Calculated properties

We ran DFT-LDA on perovskite (CaTiO$_3$)_8 containing 4 substitutional Sn at Ti positions (one quasi-random cell, stress-free, space group P1, pseudocubic axes a ≤ b ≤ c) (remark: not checked against measurements; the cell is polar, so this may be a frozen ferroelectric's response; includes local shifts around the defects) and found that its ionic polarization calculated from formal charges is 4.8 μC/cm2.
We ran ωB97X-D3(BJ) on gaseous SiMe(NEt2)⁺ (doublet, cation of: (diethylamido)(methyl)silicon) and found that its zero point energy (ZPE) is 4.838 eV.